* the gas-phase dissociation WOS2 → WOS + S: PBE0-D3(BJ)//ωB97X-D3(BJ) (remark: not checked against measurements; a ground state's spin is unsure) bond dissociation energy at 0 K 4.70 eV
* K single atom + 2 V_Se (adjacent, both top layer) in free-standing 1H-WSe$_{2}$ monolayer, adsorbed from below: r2SCAN+rVV10 (remark: this method missed its lab check) z coordinate relative to the sheet's mid-plane -4.23 angstrom
* tetragonal CaAu$_{4}$Cd$_{2}$ (space group I4/mmm), crystal structure from r2SCAN: HSE ρ₀λ product along a (constant mean free path approximation) 14.5 ×10⁻¹⁶ Ω m², product of bulk resistivity and electron mean free path for current along c, with constant mean free path 16.3 ×10⁻¹⁶ Ω m², ρλ product (constant mean free path, from the direction-averaged conductivity) 15.1 ×10⁻¹⁶ Ω m²
* N on O's site in amorphous In-Ga-Zn oxide (In:Ga:Zn = 2:1:2), at an O site originally bonded to Ga at 1.90 Å, In at 2.04 Å, In at 2.11 Å: DD-PBE0 (remark: a learned potential made the glass; not checked against measurements, and a related check on crystals missed; a single hole may be bound too weakly; one site in one model) (+/0) defect level below the bottom of the conduction band 1.04 eV, (0/−) defect level below the bottom of the conduction band 1.58 eV, (+/0) defect level above the top of the valence band 2.03 eV, (0/−) defect level above the top of the valence band 1.49 eV
* zircon-type HfSiO$_{4}$, missing hafnium atom, charge +2, spin 1, about C2 symmetry, nucleus: Hf with 8 O at 2.04 to 2.39 Å, 2.34 Å from the atom with the most spin, mean of 2 alike: HSE (remark: the state is in doubt; the isotropic part lacks core polarization) smallest-magnitude principal value of the ¹⁷⁷Hf hyperfine tensor -5.98 MHz, ¹⁷⁷Hf A-tensor eigenvalue of intermediate magnitude -6.15 MHz, ¹⁷⁷Hf HFC principal value A$_{ii}$ (greatest in magnitude) -6.87 MHz
* W(CH$_{3}$)$_{3}$ on the (110) surface of tungsten: rev-vdW-DF2 adsorbate net charge from Bader charge analysis -0.49 e, Δφ on adsorption at 1.14 nm² per adsorbate -0.28 eV, harmonic ν$_{max}$ of the adsorbate 3023 cm^-1
* 4H-SiC (space group P63mc), Cl on C's site, 4H polytype, charge 0, spin 1/2, on the hexagonal site of C, about Cs symmetry, nucleus: Si with 4 C at 1.88 to 1.91 Å and 1 Si at 2.64 Å, 2.64 Å from the atom with the most spin, mean of 2 alike: DD-PBE0 on HSE06 geometries (remark: the isotropic part lacks core polarization) ²⁹Si isotropic hyperfine coupling constant -22.5 MHz, anisotropic ²⁹Si hyperfine constant b (A∥ = a + 2b) -1.26 MHz
* the gas-phase reaction Lu(OMe)3 → LuH(OMe)2 + HCHO: transition-state theory on r2SCAN-D4//PBE0-D3(BJ) (remark: not checked against measurements; the saddle lies below the separated products) log10 of the HPL rate constant k∞ in s⁻¹ at 200 °C -11.2, log10 of the HPL rate constant k∞ in s⁻¹ at 300 °C -6.1, log10 of the HPL rate constant k∞ in s⁻¹ at 400 °C -2.5
* the aqueous cleavage of the Si-Si bond of Si(SiH3)F2-SiH3 (a cluster model of silicon) by HF with acetic acid, 3 further explicit waters, etchant at 1 mol/L, its parts already together, associative path: ωB97M-V/C-PCM//B3LYP-D4 (remark: this method missed its lab check; the change with temperature is unreliable; rough, as its top isn't a saddle; B3LYP-D4 and ωB97M-V disagree, so the saddle may be misplaced) log₁₀(k$_{TST}$/s⁻¹) per bond (80 °C, [preassociated etchant] = 1 M) -2.4
* Si, nitrogen interstitial defect, ground-state structure at each charge state q: HSE (remark: a charge isn't stable at this strain) (0/-1) transition level above the valence band maximum under -2% biaxial (001) in-plane strain, for the lowest-energy orientation 1.236 eV
* H atom loss from gaseous PHCl$_{2}$ to form PCl$_{2}$: ωB97M-V//ωB97X-D3(BJ) (remark: not checked against measurements) bond dissociation energy at 0 K 3.06 eV
* amorphous indium gallium zinc oxide with an atomic ratio of In:Ga:Zn = 1:2:1, In atom (bonded to 5 O; 3.90 Å from the defect) at an O vacancy holding one H (charge +1; as H on metal; the missing O was bonded to 3 In and 1 Ga; nearest metals In at 1.9 Å, In at 2.5 Å, In at 2.6 Å, Ga at 2.7 Å and Zn at 3.0 Å): LAK on r2SCAN geometries (remark: such values missed their lab check, which had only other elements; a learned potential made the glass; includes a lasting rearrangement of the glass) ¹¹⁵In C_Q -212 MHz
* oxygen-deficient monoclinic ZrO$_{2}$ (P21/c) with Sr at a cation fraction of 6.25%, compensating vacancies at 3.12% of the oxygen positions and plane-by-plane dopant filling of contiguous cation planes normal to the polar cell's b axis, Zr$_{30}$Sr$_{2}$O$_{62}$ supercell, cell shape and volume relaxed to zero stress: GGA-PBEsol ⟨ε^S⟩, static relative permittivity 20.8, smallest principal static relative permittivity, strain-clamped 17.4, ε$_{2}$^S (static, ε$_{1}$^S ≤ ε$_{2}$^S ≤ ε$_{3}$^S, principal values) 22.1, largest principal static ε$_{r}$ at constant strain 23.0
* C54 TiSi2 (space group Fddd), r2SCAN structure, axes a < b < c: GGA-PBEsol ρ₀λ product along a (constant mean free path approximation) 10.8 ×10⁻¹⁶ Ω m², resistivity–mean free path product for transport along b, constant-λ approximation 12.1 ×10⁻¹⁶ Ω m², product of bulk resistivity and electron mean free path for current along c, with constant mean free path 13.9 ×10⁻¹⁶ Ω m², ρλ product (constant mean free path, from the direction-averaged conductivity) 12.1 ×10⁻¹⁶ Ω m²
* amorphous indium gallium zinc oxide with an atomic ratio of In:Ga:Zn = 3:1:1, O atom (neighbours Ga at 1.89 Å (which has 4 O), In at 2.04 Å (5 O), In at 2.06 Å (3 O); 2.52 Å from the defect) at an O vacancy holding one H (charge 0; as H on metal; the missing O was bonded to 4 In; nearest metals In at 2.1 Å, In at 2.1 Å, In at 2.6 Å, In at 2.6 Å and In at 2.9 Å): LAK on r2SCAN geometries (remark: not checked against measurements; a learned potential made the glass; it may ionize in a larger cell; this form is never the stable one in HSE06) ¹⁷O Fermi contact term -40.6 MHz, oxygen-17 principal hyperfine parameter A of smallest magnitude -28.7 MHz, ¹⁷O hyperfine coupling A$_{yy}$ (intermediate-magnitude principal value) -28.8 MHz, principal value of A(¹⁷O) with the largest magnitude -64.2 MHz
* HF-assisted hydrolysis of the Si–H bond of the silicon cluster model Si(SiH$_{3}$)$_{3}$-H in aqueous solution, with 3 extra explicit water molecules and 1 M etchant, via an associative route: ωB97M-V/SMD//B3LYP-D4 (remark: this method missed its lab check) ΔG‡ at 25 °C (maximum rise in G from the reactants or any prior minimum) 140.7 kJ/mol, log10 k (Eyring, per bond, k in s⁻¹, 25 °C, 1 M etchant) -11.9, log10 of the dilute-limit bimolecular TST rate constant per bond in M⁻¹ s⁻¹ at 25 °C -11.9
* polar orthorhombic (Pca21) ZrO$_{2}$ with Ba on 3.12% of the cation sites and compensating vacancies on 1.56% of the O sites, (111)-oriented film, ε = -3% (biaxial), one Zr$_{31}$BaO$_{63}$ special quasirandom structure, monodomain, x1 along the long cell axis, x3 along P referenced to fluorite: r²SCAN (remark: not checked against measurements) e33 -2.60 C/m², e31 -1.42 C/m², e32 -2.64 C/m², e15 -0.17 C/m², e24 0.75 C/m²
* Σ11 (441)/(-2-25)[1-10] asymmetric tilt grain boundary in bcc Mo: PBEsol + Landauer transport (remark: the same calculation in r2SCAN missed its lab check) specific resistance 0.966 fΩ m², ⟨R⟩ for electrons impinging from the (441) grain 53.6 %, ⟨R⟩ for electrons impinging from the ($\bar{2}$$\bar{2}$5) grain 55.1 %, Landauer G/A 0.5627 ×10¹⁵ S/m²
* the reaction RuH(PF3)3* → RuH(PF3)2* + PF3* on Ru/Si-terminated CsCl-type RuSi(110): RPBE//rev-vdW-DF2 energy barrier for the surface reaction from the adsorbed initial state 0.93 eV
* cubic C (space group Fd$\bar{3}$m), copper at a substitutional site, charge -2, spin 1/2, about Cs symmetry, nucleus: C with 3 C at 1.48 to 1.50 Å and 1 Cu at 1.78 Å, 1.78 Å from the atom with the most spin, mean of 2 alike: HSE ¹³C hyperfine tensor eigenvalue with the smallest absolute value -0.11 MHz, intermediate-magnitude principal value of the ¹³C hyperfine tensor -1.30 MHz, largest-magnitude principal component of the carbon-13 HFC tensor 21.3 MHz, core-polarization contribution to the ¹³C isotropic hyperfine coupling constant -7.62 MHz
* cubic Al (space group Fm$\bar{3}$m), suspended 0.76 nm diameter [110]-oriented nanowire, longitudinal transport at 300 K, 8 atoms per period: RPBE on rescaled r2SCAN geometries (remark: not checked against measurements) ballistic-limit conductance (chemical potential shift Δμ = -0.2 eV) 10.3 G₀, ballistic-limit conductance (chemical potential shift Δμ = -0.1 eV) 10.5 G₀, ballistic-limit conductance (chemical potential shift Δμ = +0.1 eV) 11.8 G₀, ballistic-limit conductance (chemical potential shift Δμ = +0.2 eV) 10.8 G₀
* α-quartz SiO2 (space group P3221), interstitial B, with the pure elements as reservoirs: HSE (remark: a lower state may be missing; not checked against measurements) defect formation energy E^f for a mid-gap Fermi level 3.56 eV, ground-state defect charge for E$_{F}$ − E$_{V}$ = E$_{g}$/2 1 e, formation energy in the +3 charge state with the Fermi level at the valence band maximum -5.58 eV, formation energy in the +1 charge state with the Fermi level at the valence band maximum -0.35 eV, formation energy in the -1 charge state with the Fermi level at the valence band maximum 9.30 eV, formation energy in the -2 charge state with the Fermi level at the valence band maximum 16.69 eV
* Si$_{4}$O$_{5}$N$_{2}$ on (001)-oriented Si, Si dangling bond (backed by three Si, a centre of the Pb family) with N in place of the Si near the interface, located in Si, interface 1 at a distance of 0.9 Å: HSE (remark: one site in one model; not checked against measurements) passivation reaction energy (negative if exothermic) exchanging atoms with N2 molecules and Si (Fermi level at mid-gap of Si) -1.24 eV
* gas-phase dissociative ionization e⁻ + PhOMe → OPh⁺ + CH3 + 2 e⁻, parent molecule: anisole: CCSD(T)//ωB97X-D3(BJ) minimum energy thermochemically required for the reaction at 0 K 11.29 eV